compound & space group & system & method & remark & E$_{form}$ [eV] \\
\hline
o-hafnia & Pca2$_{1}$ & neutral vacant O site (3-fold site), 24-atom cell, O-rich & r2SCAN meta-GGA & - & 6.86 \\
Na$_{2}$ClBr & R$\bar{3}$m & neutral vacant Cl site, 28-atom cell, from the pure elements & PET-OMat-S (machine-learned potential) & - & 4.49 \\
CdZn$_{3}$S$_{2}$Se$_{2}$ & Cm & neutral vacant S site (next to 3 Cd and 1 Zn), under +2.4% of biaxial strain in the (11-20) plane (on the ordered crystal's own axes), 32-atom cell, from the pure elements & GGA-PBEsol & - & 2.69 \\
BaPbAl$_{4}$Te$_{8}$ & P422 & neutral vacant Te site, 28-atom cell, from the pure elements & GGA-PBE & - & 2.27 \\
Ge$_{2}$SbAlTe$_{5}$ & P3m1 & neutral vacant Te site (next to 3 Ge and 3 Sb), 36-atom cell, from the pure elements & rVV10 & doubtful & 1.71 \\
TiNbCN & R3m & neutral C vacancy, 28-atom cell, from the pure elements & MACE-MPA-0 (machine-learned potential) & - & 0.80 \\
PbCdSe$_{2}$ & P3m1 & neutral vacant Se site (site 2 of 4), 32-atom cell, from the pure elements & DFT-LDA & - & 2.19 \\
Sn3SiGe4 & P3m1 & neutral Sn vacancy (site 1 of 3), 32-atom cell, from the pure elements & DFT-LDA & - & 1.90 \\
InTe & P63/mmc & neutral Te vacancy, 32-atom cell, Te-rich & PET-OMat-S+D3(BJ) (machine-learned potential) & - & 2.19 \\
Rb$_{2}$Ca$_{2}$AsSb & P4mm & neutral vacant Ca site, under +1.5% of biaxial strain in the (001) plane, 24-atom cell, from the pure elements & SevenNet-0 (machine-learned potential) & - & 2.34 \\
RhTe & P63/mmc & neutral Rh-on-Te antisite, 32-atom cell, Rh-rich & GGA-PBEsol & - & 1.07 \\
TaWN$_{2}$ & Pmm2 & neutral vacant Ta site (site 1 of 2), 24-atom cell, from the pure elements & GGA-PBE & - & 0.48 \\
LiAgTa$_{2}$O$_{6}$ & R3 & neutral Ta on the Ag site, 40-atom cell, from the pure elements & PET-OMat-S (machine-learned potential) & - & -0.32 \\
SiO$_{2}$ (silicon dioxide) & Ima2 & neutral vacant O site (site 1 of 3), 36-atom cell, O-rich & GGA-PBEsol & - & 5.22 \\
NbSnS$_{4}$ & P3m1 & neutral vacant Nb site, 24-atom cell, from the pure elements & DFT-LDA & doubtful: it includes the strain energy of another functional's geometry & 4.81 \\
MgZnSi2O6 & R3 & neutral O vacancy (next to 2 Si and 1 Zn), 40-atom cell, from the pure elements & MACE-MPA-0+D3(BJ) (machine-learned potential) & - & 6.46 \\
ThTc2Si2 & I4/mmm & neutral Si-on-Tc antisite, under +1.6% of biaxial strain in the (001) plane (on the ordered crystal's own axes), 25-atom cell, from the pure elements & r2SCAN meta-GGA & - & 0.83 \\
GaAlO$_{3}$ & R32 & neutral vacant Al site, 40-atom cell, from the pure elements & r2SCAN+D4 & doubtful: it includes the strain energy of another functional's geometry & 13.11 \\
thiospinel ZnCo$_{2}$S$_{4}$ & - & neutral S on the Co site, 28-atom cell, from the pure elements & GGA-PBEsol & doubtful: it includes the strain energy of another functional's geometry & 2.71 \\
LaYH$_{2}$O$_{4}$ & Pm & neutral H self-interstitial, 32-atom cell, from the pure elements & SCAN & doubtful: it includes the strain energy of another functional's geometry & 2.29 \\
WMoCuAl$_{5}$ & P4/mmm & neutral vacant Cu site, 32-atom cell, from the pure elements & MACE-MPA-0 (machine-learned potential) & - & 1.28 \\
NaPt$_{2}$Se$_{3}$ & P6$_{3}$mc & neutral vacant Se site (site 1 of 2), 24-atom cell, from the pure elements & PET-OMat-S (machine-learned potential) & - & 2.40 \\
Cd$_{2}$In$_{3}$GaO$_{8}$ & R$\bar{3}$m & neutral Ga on the In site, 28-atom cell, from the pure elements & MACE-MPA-0 (machine-learned potential) & - & -0.46 \\
HAlSe$_{2}$ & Pnma & neutral vacant Se site (3-fold site), 32-atom cell, from the pure elements & GGA-PBE & doubtful: it includes the strain energy of another functional's geometry & 1.12 \\
SnSi3 & P-6m2 & neutral Sn vacancy, 32-atom cell, Si-rich & PW91 & doubtful: it includes the strain energy of another functional's geometry & 1.69 \\
TaMoS$_{3}$Se & P3m1 & neutral vacant Mo site, 24-atom cell, from the pure elements & optB88-vdW & doubtful: it includes the strain energy of another functional's geometry & 5.15 \\
Pb2SeTe & P-1 & neutral Pb vacancy (next to 2 Se and 4 Te), 24-atom cell, from the pure elements & rSCAN & doubtful: it includes the strain energy of another functional's geometry & 1.88 \\
GeSb$_{2}$Se$_{4}$ & R3m & neutral vacant Sb site (site 1 of 2), 28-atom cell, from the pure elements & PET-MAD-S 1.6 (machine-learned potential) & doubtful: it includes the strain energy of another functional's geometry & 0.48 \\
Si$_{3}$P$_{4}$ & I$\bar{4}$3d & neutral vacant P site, 28-atom cell, Si-rich & PBE+D3 & doubtful: it includes the strain energy of another functional's geometry & 1.86 \\
NbW$_{2}$SnS$_{8}$ & P$\bar{6}$m2 & neutral vacant W site, 36-atom cell, from the pure elements & rev-vdW-DF2 & - & 5.05 \\
NbS$_{2}$ (niobium disulphide) & - & neutral vacant S site in a sheet, 36-atom cell, S-rich & SevenNet-0 (machine-learned potential) & - & 2.10 \\
chalcopyrite-type ZGP & - & neutral Ge on the Zn site, 32-atom cell, from the pure elements & DFT-LDA & doubtful: it includes the strain energy of another functional's geometry & 1.95 \\